Calculations on SnZn3Te4 [P4/mmm, tetragonal] with PET-OMat-S (machine-learned potential) (remark: without LO-TO splitting) yield a maximum zone-center phonon frequency (no LO-TO splitting) of 123 1/cm.

Calculations on a two-dimensional crystal of MoTe2 with r²SCAN (remark: without LO-TO splitting) yield a maximum zone-center phonon frequency (no LO-TO splitting) of 293 1/cm.